{"formula": "AlTi2N", "sg": "P63/mmc", "case": "vacancy-mediated K diffusion, on Al's site, paired with a vacancy of Al", "xc": "PBEsol on r²SCAN geometries", "remark": "the same calculation in r2SCAN missed its lab check", "extrinsic diffusion activation energy (fixed vacancy concentration) [eV]": 0.38}
{"formula": "heavily cadmium-doped InAlP2 (P-4m2) with 12.5% aluminum-site substitution (1.4×10²¹ cm⁻³)", "case": "ordered alloy, periodic array of neutral dopants, at the undoped r2SCAN lattice, no spin-orbit coupling", "xc": "LAK on r²SCAN geometries", "remark": "not checked against measurements", "ΔE_VBM (doped minus undoped, host cores aligned) [eV]": 0.124, "remaining spectral weight at the top of the valence band [%]": 90, "Cd character of the VBM [%]": 3.4, "E_C(doped) − E_C(undoped) with the host cores aligned [eV]": 0.103, "unfolded weight at the conduction band edge E_c [%]": 96, "Cd character at the bottom of the conduction band [%]": 2.1}
{"formula": "dangling bond on a silicon atom with two Si and one O nearest neighbors, in the vicinity of the SiO2/Si(001) interface", "case": "1.2 Å into the Si from interface 1, total charge 0, reaction: Si-H + NH3 → Si-NH2 + H2", "xc": "HISS", "remark": "one path at one site in one model; not checked against measurements", "initial-state energy relative to the isolated neutral passivated site and gas-phase NH3 [eV]": -0.06, "transition-state energy E_TS referenced to the isolated neutral passivated dangling bond and NH3(g) [eV]": 0.87, "final-state energy minus the summed energies of the separate neutral passivated site and gas-phase NH3 molecule [eV]": -0.18}
{"formula": "initially bare tetragonal SrTiO3(001), TiO2-ended, after replacing 7.4 O per nm² by S", "case": "1.21 nm² cell", "xc": "r²SCAN+rVV10", "remark": "a rebuilt layer, which a real surface needn't reach", "mean Bader charge before modification of surface Sr bonded to 1 S of the added atoms [e]": 1.62, "⟨q_Bader⟩ after modification, surface Sr coordinated by 1 added S [e]": 1.59, "average initial length of the Sr–O back bonds left unbroken by the modification, for surface Sr atoms that bond to 1 added S [Å]": 2.699, "average length of the unbroken Sr–O back bonds after surface modification, for surface Sr atoms with 1 added S attached [Å]": 2.693}
{"formula": "amorphous Ga2O3", "case": "O atom (bonded to 4 Ga at 1.86 to 2.25 Å), defect-free, quenched sample 7", "xc": "HSE06 on r²SCAN geometries", "remark": "such values missed their lab check; a learned potential made the glass", "oxygen-17 quadrupolar coupling C_Q [MHz]": -4.33}
{"formula": "amorphous ternary oxide containing gallium and zinc in a mole ratio of 1 to 1", "case": "Ga atom (bonded to 4 O at 1.81 to 1.89 Å) (the lower in coupling of 2 such), defect-free, quenched sample 5", "xc": "r²SCAN", "remark": "such values missed their lab check; a learned potential made the glass", "C_Q(⁷¹Ga) [MHz]": -14.6, "asymmetry parameter η of the electric field gradient tensor": 0.82}
{"formula": "β-Si3N4", "sg": "P63/m", "case": "Pd on Si's site, charge -3, spin 1/2, about C1 symmetry, nucleus: N with 2 Si at 1.65 Å and 1 Pd at 2.13 Å, 2.13 Å from the atom with the most spin", "xc": "DD-PBE0 on HSE06 geometries", "a_iso(¹⁴N) [MHz]": 49.8, "¹⁴N anisotropic hyperfine constant b (A∥ = a + 2b) [MHz]": 7.04, "quadrupolar coupling constant C_Q for nitrogen-14 [MHz]": -2.01, "∫(ρ↑ − ρ↓) dV over the atom's Voronoi cell [electrons]": 0.145}
{"formula": "adsorbate-free (-111) face of monoclinic-phase HfO2", "case": "band of the Hf-Cl stretch of Cl bonded to Hf (one mode per cell) at the reacting site after the step MoCl5 → MoCl4* + Cl*, 1.3 nm² cell", "xc": "r²SCAN+rVV10", "remark": "such values missed their lab check in r2SCAN+rVV10; the product may have lower forms; less sure, as it couples to atoms that were held", "harmonic vibrational frequency [1/cm]": 332}
{"formula": "HZO (HfZrO4)", "sg": "Pc", "case": "nearest-neighbor H_i–Si_Hf pair, polar orthorhombic phase, Hf and Zr in alternate (001) planes, charge 0, spin 1/2, about C1 symmetry, nucleus: H with 1 O at 1.00 Å, part of the defect, 1.89 Å from the atom with the most spin", "xc": "r²SCAN on HSE06 geometries", "remark": "this charge is never the stable one", "isotropic hyperfine constant a of the ¹H nucleus [MHz]": 5.09, "¹H anisotropic hyperfine constant b (A∥ = a + 2b) [MHz]": 36.4, "∫(ρ↑ − ρ↓) dV over the atom's Voronoi cell [electrons]": 0.219}
{"formula": "Ru", "sg": "P63/mmc", "case": "Si-O pair (Si on Ru's site and interstitial O), 96-site supercell", "xc": "RPBE on rescaled r²SCAN geometries", "remark": "not checked against measurements; only an order of magnitude, with no vibrational entropy", "log₁₀ K_pair at 100 °C (dilute-limit equilibrium ratio of pair concentration to the product of isolated-solute concentrations, all per host atom)": 16.9, "log₁₀ K_pair at 400 °C (dilute-limit equilibrium ratio of pair concentration to the product of isolated-solute concentrations, all per host atom)": 9.4}
{"formula": "bixbyite yttrium oxide", "case": "nearest-neighbor F_O–Ca_Y pair, charge -1, spin 1/2, on the Y site with 6 O at a mean 2.28 Å, about C1 symmetry, nucleus: F with 1 Ca at 2.30 Å and 3 Y at 2.34 to 2.42 Å, part of the defect, 2.34 Å from the atom with the most spin", "xc": "HSE", "∫(ρ↑ − ρ↓) dV over the atom's Voronoi cell [electrons]": 0.092, "net s-electron spin within the atom's projector augmented-wave sphere [electrons]": 0.002, "PAW-sphere p spin population of the atom [electrons]": 0.012}
{"formula": "diamond cubic Si", "sg": "Fd-3m", "case": "Se on Si's site next to interstitial O, in its lowest form at each charge", "xc": "HSE", "formation energy relative to the unstrained crystal at -1.5% hydrostatic volume strain, charge +2, Fermi energy at the valence band edge [meV]": 157, "formation energy relative to the unstrained crystal at +1.5% hydrostatic volume strain, charge +2, Fermi energy at the valence band edge [meV]": -154, "change in defect formation energy at -2% biaxial strain in the (001) plane, most favorable orientation, charge state +2, Fermi level at the VBM [meV]": 435, "change in defect formation energy at +2% biaxial strain in the (001) plane, most favorable orientation, charge state +2, Fermi level at the VBM [meV]": 61, "strain-induced shift in formation energy for the lowest-energy defect orientation, uniaxial stress along [110], -1% strain, q = +2, E_F = E_VBM [meV]": 156, "strain-induced shift in formation energy for the lowest-energy defect orientation, uniaxial stress along [110], +1% strain, q = +2, E_F = E_VBM [meV]": -36}